Simulation summary

crystal; system; method; interatomic Cl-La distance in the activated complex (bond made by the reaction) [Å]; interatomic Nb-F distance in the activated complex (bond made by the reaction) [Å]; Nb-Cl separation at the saddle point (bond broken in the reaction) [Å]; F-La distance at the transition state, a bond that the reaction breaks, shorter of two [Å]; F-La interatomic distance at the saddle point, longer of two bonds the reaction breaks [Å]; lower bound on the barrier's imaginary frequency along the reaction coordinate at the transition state [1/cm]
(0001) surface of LaF3; ligand transfer F* + NbCl5 → Cl* + NbFCl4, which hands Cl to a top La atom (originally bonded to 9 F), periodic surface cell, 1.33 nm² in area; r²SCAN+rVV10; 2.76; 2.02; 3.37; 2.52; 2.55; 47